Computed values

Crystal & Case & Functional & Remark & Result \\
\hline
polar o-Hf$_{0.5}$Zr$_{0.5}$O$_{2}$ with 6.25% of the cations replaced by Sb and 1.56% of the O sites left vacant as compensation & stress-free, one quasi-random Hf15Zr15Sb2O63 cell, uniform polarization reversal through the tetragonal structure & HSE06 on r2SCAN+rVV10 geometries & not checked against measurements; the tetragonal structure is distorted & polarization switching barrier 52.6 meV per formula unit \\
loss of one O atom from adsorbed HCHO to the Rh(111) surface, leaving CH$_{2}$* and O* & - & RPBE//rev-vdW-DF2 & - & intrinsic activation energy of the surface step, from the adsorbed reactant 1.13 eV; apparent activation energy relative to the gas-phase reactant 0.78 eV \\
Se vacancy with added F near the interface of amorphous HfO2 on monolayer WSe2 & 1.6 Å into the monolayer WSe2 from interface 1 & HSE06+D3(BJ) & one site in one model; includes a wider rearrangement of the stack; its depth differs with its charge; this method missed its lab check & CTL (+1/-1) referenced to the VBM of single-layer WSe$_{2}$ 0.27 eV; CTL (-1/-2) referenced to the VBM of single-layer WSe$_{2}$ 1.24 eV \\
the gas-phase ion-pair formation e⁻ + InF3(PMe3) → InF2(PMe3)⁺ + F⁻ + e⁻ & - & B2GP-PLYP-D3(BJ)//ωB97X-D3(BJ) & not checked against measurements & thermochemical threshold E$_{th}$(0 K) 8.04 eV \\